1. BiScCa [I4/mmm]: r2SCAN formation enthalpy -0.83 eV per atom
2. SrPd2Zn2 [I4/mmm]: r2SCAN atomic volume 19.9 Å^3/atom
3. Ac3TlO6 [Cmc21]: r2SCAN κL along the highest-κ direction at 300 K (r2SCAN, BTE) 3.70 W m⁻¹ K⁻¹
4. monocalcium aluminate-II: r2SCAN modulus of elasticity in shear 49 GPa, Young's modulus 124 GPa
5. MoNbSe4 [Cm]: optB86b-vdW net magnetization 0.00 μ_B/atom
6. nitronium tetranitratoaurate (Au(NO2)(NO3)4) [P21/c], (001) slab: r2SCAN surface energy per unit area 0.11 J m-2
7. CuRbTe3 [C2/c]: HSE06 calculated energy band gap 0.00 eV
8. BiAu2Ca3 (100) surface [Pnma]: r2SCAN+rVV10 surface energy per unit area 0.82 J m-2
9. Al3SmBr12 [P3121]: HSE06 (remark: 4f levels left out) calculated minimum direct energy gap 4.71 eV
10. Pd3Pr2Ge5 [Ibam]: r2SCAN (remark: 4f moments left out) net magnetization 0.00 μ_B/atom
11. Pd3Te2 (130) surface [Cmcm]: r2SCAN surface energy per unit area 0.53 J m-2
12. Ti4GeN2 (131) surface [Cmcm]: PBEsol surface energy per unit area 2.05 J m-2